Computed values

At the B2GP-PLYP-D3(BJ)//ωB97X-D3(BJ) level, the electron-induced dipolar dissociation of gaseous WHCl into H⁻ and WCl⁺ (remark: not checked against measurements) shows a thermochemical threshold energy at 0 K of 10.30 eV.
According to PBE0-D3(BJ)//ωB97X-D3(BJ), the O⁺ + Re + 2e⁻ channel in the electron ionization of gas-phase ReO (remark: not checked against measurements; a ground state's spin is unsure; lacks the spin-orbit correction) has a thermochemical threshold energy at 0 K of 18.79 eV.
According to ωB97M-V//ωB97X-D3(BJ), the gas-phase dissociative electron attachment e⁻ + HfI(NMe2)3 → Hf(NMe2)3 + I⁻ (remark: not checked against measurements) has a thermochemical threshold energy at 0 K of 1.33 eV.
At the B2GP-PLYP-D3(BJ)//ωB97X-D3(BJ) level, the GeO + Cl⁻ channel of DEA to gaseous GeOCl (remark: not checked against measurements) shows a thermochemical threshold energy at 0 K of -2.40 eV.
At the ωB97M-V//ωB97X-D3(BJ) level, the gas-phase dissociative electron attachment e⁻ + AlH2(nBu) → AlH(nBu) + H⁻ (remark: not checked against measurements) shows a thermochemical threshold energy at 0 K of 2.93 eV.
According to B2GP-PLYP-D3(BJ)//ωB97X-D3(BJ), the gas-phase ion-pair formation e⁻ + C6HF5 → C6F5⁺ + H⁻ + e⁻ (parent molecule: pentafluorobenzene) (remark: not checked against measurements; a ground state's spin is unsure) has a thermochemical threshold energy at 0 K of 14.25 eV.
At the B2GP-PLYP-D3(BJ)//ωB97X-D3(BJ) level, the electron-attachment-induced fragmentation of vapor-phase GeF2 into GeF⁻ and neutral F (remark: not checked against measurements) shows a thermochemical threshold energy at 0 K of 4.70 eV.
According to PBE0-D3(BJ)//ωB97X-D3(BJ), the gas-phase dissociative electron attachment e⁻ + Hthd → thd⁻ + H (parent molecule: 2,2,6,6-tetramethyl-3,5-heptanedione (enol), thd: the neutral radical of the 2,2,6,6-tetramethyl-3,5-heptanedionato ligand) (remark: not checked against measurements) has a thermochemical threshold energy at 0 K of 1.33 eV.
According to ωB97M-V//ωB97X-D3(BJ), the gas-phase dissociative ionization e⁻ + Mo(NtBu)2H2 → Mo(NtBu)H2 + NtBu⁺ (rearranged) + 2 e⁻ (remark: not checked against measurements; the double hybrid and the other functionals disagree) has a thermochemical threshold energy at 0 K of 10.88 eV.
According to B2GP-PLYP-D3(BJ)//ωB97X-D3(BJ), the gas-phase dissociative ionization e⁻ + SnCl2(NHMe2) → SnCl2⁺ + HNMe2 + 2 e⁻ (remark: not checked against measurements) has a thermochemical threshold energy at 0 K of 11.17 eV.
According to B2GP-PLYP-D3(BJ)//ωB97X-D3(BJ), the fragmentation of an isolated RhCl(CO)2 molecule into RhCl(CO)⁻ and CO upon electron attachment (remark: not checked against measurements) has a thermochemical threshold energy at 0 K of -0.97 eV.
According to B2GP-PLYP-D3(BJ)//ωB97X-D3(BJ), the gas-phase dissociative electron attachment e⁻ + GeCl3I → GeCl3 + I⁻ (remark: not checked against measurements) has a thermochemical threshold energy at 0 K of -0.35 eV.
At the PBE0-D3(BJ)//ωB97X-D3(BJ) level, the gas-phase dissociative electron attachment e⁻ + CuCp(PF3) → Cu(PF3) + Cp⁻ (remark: not checked against measurements) shows a thermochemical threshold energy at 0 K of 2.02 eV.
According to ωB97M-V//ωB97X-D3(BJ), the reaction SeO2(OH)(g) + e⁻ → SeO(OH)⁺(g) + O(g) + 2e⁻ (remark: not checked against measurements) has a thermochemical threshold energy at 0 K of 11.47 eV.
At the CCSD(T)//ωB97X-D3(BJ) level, the gas-phase dissociative ionization e⁻ + SnCl(OMe) → SnCl⁺ + OCH3 + 2 e⁻ (remark: not checked against measurements) shows a thermochemical threshold energy at 0 K of 10.69 eV.
According to ωB97M-V//ωB97X-D3(BJ), the gas-phase electron-impact dissociative ionization NiO(OH) + e⁻ → O⁺ + Ni(OH) + 2e⁻ (remark: not checked against measurements) has a thermochemical threshold energy at 0 K of 17.48 eV.
According to PBE0-D3(BJ)//ωB97X-D3(BJ), the gas-phase dissociative electron attachment e⁻ + AlH2(iPr) → AlH(iPr)⁻ + H (remark: not checked against measurements) has a thermochemical threshold energy at 0 K of 2.41 eV.
According to CCSD(T)//ωB97X-D3(BJ), the gas-phase dissociative ionization e⁻ + Se(tBu)Cl → SeCl⁺ + tBu + 2 e⁻ (remark: not checked against measurements) has a thermochemical threshold energy at 0 K of 11.95 eV.
According to PBE0-D3(BJ)//ωB97X-D3(BJ), the gas-phase dissociative electron attachment e⁻ + CoMe(CO)3 → Co(CO)3 + CH3⁻ (remark: not checked against measurements; the double hybrid and the other functionals disagree; a ground state's spin is unsure) has a thermochemical threshold energy at 0 K of 1.63 eV.
At the PBE0-D3(BJ)//ωB97X-D3(BJ) level, the gas-phase electron-impact dissociative ionization HfOBr2 + e⁻ → O⁺ + HfBr2 + 2e⁻ (remark: not checked against measurements) shows a thermochemical threshold energy at 0 K of 21.06 eV.
At the CCSD(T)//ωB97X-D3(BJ) level, the gas-phase dissociative ionization e⁻ + TeH(NMe2) → Te(NMe2) + H⁺ + 2 e⁻ (remark: not checked against measurements) shows a thermochemical threshold energy at 0 K of 16.15 eV.
At the B2GP-PLYP-D3(BJ)//ωB97X-D3(BJ) level, the reaction Mo(NH3)(g) + e⁻ → Mo(g) + NH3⁺(g) + 2e⁻ (remark: not checked against measurements; a ground state's spin is unsure) shows a thermochemical threshold energy at 0 K of 10.31 eV.
At the ωB97M-V//ωB97X-D3(BJ) level, the gas-phase ion-pair formation e⁻ + SiH2(SMe2) → SiH(SMe2)⁺ + H⁻ + e⁻ (remark: not checked against measurements) shows a thermochemical threshold energy at 0 K of 8.67 eV.
At the r2SCAN-D4//ωB97X-D3(BJ) level, the gas-phase ion-pair formation e⁻ + GeMe3(NSi2H6) → GeMe2(NSi2H6)⁺ + CH3⁻ + e⁻ (remark: not checked against measurements) shows a thermochemical threshold energy at 0 K of 9.45 eV.